Simulation summary

compound & symmetry & system & functional & result \\
\hline
ordered Ga$_{0.75}$Al$_{0.25}$P & #215 & Ir$_{Al}$ center, ordered alloy & HSE06 & distance between Ir and its nearest neighbor P in the -2 charge state 2.28 angstrom; Ir off-site displacement, q = -2 0.18 angstrom \\
zinc-blende AlP & F-43m & Ir on Al's site & r2SCAN & distance between Ir and its nearest neighbor P in the +2 charge state 2.29 angstrom; Ir off-site displacement, q = +2 0.04 angstrom; distance between Ir and its nearest neighbor P in the +1 charge state 2.31 angstrom; Ir off-site displacement, q = +1 0.05 angstrom \\